Calculated properties

| formula | space group | theory | result |
|---|---|---|---|
| SrGa2Si2O8 | P21/c, No. 14 | r²SCAN | energy above hull 0.0 meV/atom; cohesive energy 5.82 eV/atom; density 3.79 g/cm³ |
| Rh2PtGa2 | P-3m1, No. 164 | r²SCAN | absorption of a small sphere in water (400 to 700 nm) 18 μm²/μm³; absorption of a small sphere in water (700 to 1350 nm) 6.6 μm²/μm³ |
| K2PdH4 | I4/mmm | r²SCAN | mean Bader basin volume (K) 22.8 Å³; mean Bader basin volume (Pd) 28.6 Å³; mean Bader basin volume (H) 12.2 Å³ |
| C14H10O5 | C2/c | r²SCAN+rVV10 | hole mass (at 18° from a) 18 m_e; hole mass (along b) 18 m_e |
| CeCuS2 | P21/c, No. 14 | r²SCAN | magnetic moment 0.25 μB/atom |
| MgPd2Si | Pnma, No. 62 | r²SCAN | electrons per atom (filled shells, Pd 4d) 9.4; band centre from the Fermi level (filled shells, Pd 4d) -3.70 eV; electrons per atom (filled shells, Si 3p) 3.2; band centre from the Fermi level (filled shells, Si 3p) -4.03 eV |
| Sr6Ag5Ga | Immm, No. 71 | r²SCAN | volume 29.6 Å³/atom |
| ordered ZrAs0.25P0.75 | R-3m, No. 166 | r²SCAN | reflectance (450 nm) 40 %; reflectance (550 nm) 40 %; reflectance (633 nm) 44 %; reflectance (650 nm) 46 % |